First-principles data

Formula & Case & Method & Wiberg index of the lanthanum–carboxyl oxygen bond & Lowest La–OH2 Wiberg bond index & WBI_max(La–OH₂) \\
\hline
[La(C3H2O4)(H2O)8]⁺ cation in water & capped square antiprismatic, singlet, ligand bound by 1 carboxyl O; ligand, in any protonation state: malonate & ωB97M-V/SMD//B3LYP-D4 with no outer waters & 0.31 & 0.22 & 0.26 \\